DFT results

## Ce$_{3}$Pd$_{3}$Bi$_{4}$ (No. 220)
DFT-LDA results
net moment: 0.00 μB/atom

## γ′-tetrairon nitride (No. 221)
B3LYP results
net moment: 2.19 μB/atom
lab value: saturation moment per atom 1.78 μB

## Heusler Pd$_{2}$TiSn (No. 225)
rev-vdW-DF2 results
net moment: 0.00 μB/atom

## B2 RuGa (Pm-3m)
HSE06 hybrid DFT results
net moment: 0.12 μB/atom

## LiNiPO$_{4}$ (lithium nickel phosphate) (No. 62)
r2SCAN0 results
remark: in its own antiferromagnetic order
net moment: 0.00 μB/atom

## A15 trichromium silicide
optB88-vdW results
net moment: 0.00 μB/atom

## tetragonal cesium superoxide
r2SCAN+D3 results
remark: in its own antiferromagnetic order
net moment: 0.00 μB/atom

## chalcopyrite manganese germanium diarsenide
r2SCAN+D3 results
remark: in its own antiferromagnetic order
net moment: 0.00 μB/atom